First-principles data

Rb3UNp2S6 (C2/m) by HSE -> calculated band gap 0.8 eV
BaAl$_{2}$Sb$_{2}$O$_{7}$ (R32, rhombohedral) by HSE -> calculated band gap 4.4 eV
RbBrO4 (Pnma) by HSE -> calculated band gap 5.7 eV
perovskite-type Sc$_{3}$InB by r²SCAN -> calculated band gap 0.0 eV
Y$_{3}$RuSi$_{2}$ (Pnma, orthorhombic) by r²SCAN -> calculated band gap 0.0 eV
LaNiCu2 (Cmcm) by r²SCAN -> calculated band gap 0.0 eV
CuCr(NH$_{3}$)$_{4}$O$_{4}$ (C2/c, monoclinic) by HSE -> calculated band gap 3.4 eV
Ba3Ga3TaSi2O14 (P321) by GW (G₀W₀@r²SCAN) -> calculated band gap 6.5 eV